Computed values

When a free-standing 6-cation-layer (100) slab of body-centred tetragonal P42/mnm GaN (5.5 × 5.5 × 3.2 Å cell setting, 2×1 lateral supercell, uptake of 4 H2O per 35 Å² of each surface) is calculated with r²SCAN+rVV10 (remark: not checked against measurements), the cation interlayer relaxation Δd_1,2 vs. bulk (counted from the surface inward, top and bottom averaged) is 0.0 %, the cation interlayer relaxation Δd_2,3 vs. bulk (counted from the surface inward, top and bottom averaged) is -0.8 % and the cation interlayer relaxation Δd_3,4 vs. bulk (counted from the surface inward, top and bottom averaged) is -0.4 %.